First-principles data

[DFT-PBEsol] Ge2Si5C [Pmm2]: density of states within about 0.2 eV of the Fermi energy = 0.057 states/eV per atom
[r2SCAN+D3(BJ)+SOC] ZnCuY4 [P4/mmm]: density of states within about 0.2 eV of the Fermi energy = 1.182 states/eV per atom
[DFT (r2SCAN)] CaBa [Cmmm]: density of states within about 0.2 eV of the Fermi energy = 1.303 states/eV per atom, ⟨v_F⟩ = 2.743 10⁵ m/s, Drude plasma energy ħω_p averaged over directions = 2.482 eV
[AM05] CsCl-type LaIn: density of states within about 0.2 eV of the Fermi energy = 0.556 states/eV per atom, ⟨v_F⟩ = 3.476 10⁵ m/s
[hybrid DFT (HSE06)] Au3YGe [P4mm]: density of states within about 0.2 eV of the Fermi energy = 0.343 states/eV per atom
[SOGGA] Sn7Ge [Cm]: density of states within about 0.2 eV of the Fermi energy = 0.086 states/eV per atom
[hybrid DFT (HSE06)] CaMgPd2Ga2 [P-3m1]: density of states within about 0.2 eV of the Fermi energy = 0.314 states/eV per atom
[DFT-PBEsol] Sn2GeSi5 [P3m1], -1.6% biaxial strain in the (0001) plane (remark: doubtful: the average over energy may be far from the value at the Fermi level itself, and can even change the other way): density of states within about 0.2 eV of the Fermi energy = 0.116 states/eV per atom
[PBEsol+SOC] TiRuPdGa [I-4m2], on the lattice of ZrRuPdGa: density of states within about 0.2 eV of the Fermi energy = 0.368 states/eV per atom, ⟨v_F⟩ = 5.040 10⁵ m/s
[DFT-PBEsol] AlMoSi [Fdd2]: density of states within about 0.2 eV of the Fermi energy = 0.605 states/eV per atom, Voigt–Reuss–Hill shear modulus = 111.5 GPa, VRH Young's modulus = 279.6 GPa, Drude plasma energy ħω_p averaged over directions = 3.333 eV, mean ρ_0 × λ over crystal directions = 15.09 10⁻¹⁶ Ω m², Poisson's ratio from the Hill-averaged bulk and shear moduli = 0.254
[WC] InHf2N [R-3m]: density of states within about 0.2 eV of the Fermi energy = 0.366 states/eV per atom, ⟨v_F⟩ = 4.631 10⁵ m/s
[DFT (LDA)] VZrHf2N4 [P3m1], cell parameters taken from Hf2ZrTaN4: density of states within about 0.2 eV of the Fermi energy = 0.512 states/eV per atom
[DFT (LDA)] AuIr3 [R-3m]: density of states within about 0.2 eV of the Fermi energy = 0.875 states/eV per atom, ⟨v_F⟩ = 5.452 10⁵ m/s
[SCAN+rVV10] NbTiPb2O6 [P4/mmm], -1% (001) biaxial strain: density of states within about 0.2 eV of the Fermi energy = 0.245 states/eV per atom, strain energy = 3.379 meV per atom, average in-plane stress (tensile positive) = -4.035 GPa
[MS1] Cu2Mg2Sr [I4/mmm]: density of states within about 0.2 eV of the Fermi energy = 0.523 states/eV per atom
[r2SCAN-L] InNi2Y [R-3m]: density of states within about 0.2 eV of the Fermi energy = 0.628 states/eV per atom, ⟨v_F⟩ = 4.853 10⁵ m/s
[r2SCAN-L] B27 titanium monosilicide: density of states within about 0.2 eV of the Fermi energy = 0.304 states/eV per atom
[HSE12s] WVNbSi6 [Fmm2]: density of states within about 0.2 eV of the Fermi energy = 0.262 states/eV per atom
[WC] AlInHf2C [P4/mmm]: density of states within about 0.2 eV of the Fermi energy = 0.587 states/eV per atom
[rev-vdW-DF2] PtLi2Sb [F-43m]: density of states within about 0.2 eV of the Fermi energy = 0.319 states/eV per atom, ⟨v_F⟩ = 8.003 10⁵ m/s
[DFT (r2SCAN)] Cu3Au-type Pt3Mn, +2% biaxial (111) strain at constant perpendicular cell length: density of states within about 0.2 eV of the Fermi energy = 0.752 states/eV per atom, ⟨v_F⟩ = 4.571 10⁵ m/s, spin polarisation of the electronic states near the Fermi level = 17.49 %, maximum site-projected spin moment = 4.198 μ_B, strain energy = 18.61 meV per atom, average in-plane stress (tensile positive) = 9.251 GPa [experiment: unstrained Pt3Mn (Cu3Au type, Pm-3m): ordered moment = 3.64 μB (for Mn, ordered state)]
[DFT-PBEsol] WTa5 [Cmmm]: density of states within about 0.2 eV of the Fermi energy = 1.110 states/eV per atom, Drude plasma energy ħω_p averaged over directions = 7.458 eV, mean ρ_0 × λ over crystal directions = 5.481 10⁻¹⁶ Ω m²
[hybrid DFT (HSE06)] Cu2Lu [Fd-3m], cell parameters taken from LuIr2: density of states within about 0.2 eV of the Fermi energy = 0.520 states/eV per atom
[hybrid DFT (HSE06)] MnTiBaP2O [Pmmm], cell parameters taken from BaTiMnAs2O: density of states within about 0.2 eV of the Fermi energy = 0.152 states/eV per atom, spin polarisation of the electronic states near the Fermi level = 19.80 %, maximum site-projected spin moment = 4.071 μ_B
[HSE12] In2Cu3 [P-3m1], cell parameters taken from Ag3In2: density of states within about 0.2 eV of the Fermi energy = 0.246 states/eV per atom
[PBEsol+SOC] NbYSi [P4/nmm]: density of states within about 0.2 eV of the Fermi energy = 1.029 states/eV per atom
[optB88-vdW] AlWS4 [Cmmm]: density of states within about 0.2 eV of the Fermi energy = 0.598 states/eV per atom
[DFT-PBEsol] ZnRhSr2 [R3m]: density of states within about 0.2 eV of the Fermi energy = 0.713 states/eV per atom, Voigt–Reuss–Hill shear modulus = 10.27 GPa, VRH Young's modulus = 27.23 GPa, elastic constant C11 = 67.45 GPa, elastic constant C12 = 35.67 GPa, elastic constant C13 = 9.89 GPa
[hybrid DFT (HSE06)] Pt (platinum) [Fm-3m], +3% uniaxial strain parallel to [111]: density of states within about 0.2 eV of the Fermi energy = 1.281 states/eV per atom, ⟨v_F⟩ = 5.453 10⁵ m/s
[DFT (r2SCAN)] Ag (elemental silver) [Fm-3m], +1.5% (110) biaxial strain: density of states within about 0.2 eV of the Fermi energy = 0.260 states/eV per atom, ⟨v_F⟩ = 14.66 10⁵ m/s, Drude plasma energy ħω_p averaged over directions = 9.276 eV, mean ρ_0 × λ over crystal directions = 8.591 10⁻¹⁶ Ω m², strain energy = 3.275 meV per atom, average in-plane stress (tensile positive) = 2.235 GPa [experiment: unstrained Ag (Fm-3m): plasma energy = 9 eV]
[r2SCAN+SOC] GePbSi2C3Sn [Cm]: density of states within about 0.2 eV of the Fermi energy = 0.059 states/eV per atom
[WC] Ag7Ir [Fm-3m], -1.5% (001) biaxial strain: density of states within about 0.2 eV of the Fermi energy = 0.407 states/eV per atom